Calculated properties

Crystal  Space group  Case  Functional  Result
tetragonal O4 Pt1 Ti1  I41md  -  r2SCAN meta-GGA  atomic volume 10.7 Å3/atom
Ni5Ir4Si4  I4/m  193Ir Mössbauer spectrum  r2SCAN meta-GGA  isomer shift (IS) at the Ir site relative to Ir metal -0.45 mm/s